DFT results

formula & symmetry & case & method & E_surf [J/m²] \\
\hline
L10 NiFe & P4/mmm & (101) surface, 10.3 Å film & EAM (force field) & 1.76 \\
tetragonal LaC₂ & I4/mmm, No. 139 & (001)-oriented surface, 9.8 Å thick film & DFT-r2SCAN & 0.92 \\